Calculated properties

1. Rh(Me-amd)(CO)2 adsorbed on Rh(111) precovered with 7.6 CO per nm², 1.57 nm² cell, Me-amd: N,N'-dimethylacetamidinate: rev-vdW-DF2 shortest bond from adsorbate Rh to surface Rh 2.56 Å, shortest bond from adsorbate N to surface Rh 2.08 Å, shortest bond from adsorbate C to surface Rh 1.96 Å, longest C-N bond length within the adsorbate 1.48 Å, longest Rh-C bond length within the adsorbate 2.45 Å, C-C bond length within the adsorbate 1.50 Å